Simulation summary

Calculations on rutile PtO2 with HSE06 with spin–orbit coupling yield an intrinsic charge-carrier density (n_i, 600 K) of 3.3e+16 cm^-3 and an intrinsic charge-carrier density (n_i, 900 K) of 7.8e+17 cm^-3.